According to r2SCAN+rVV10, the etch step (*O)3Si(NH2) + HF(g) → (*O)2SiF(NH2) + *OH (HF breaking the Si-O back bond) on α-cristobalite SiO2(101) with 4.9 single silanols per nm² (1.63 nm² cell) (remark: charges from the smooth valence density) has a combined Bader charge at the saddle point of the atoms originally in the gas phase of -0.11 e and a net charge of the gas-derived atoms from Bader analysis of the adsorbed product state of -0.15 e.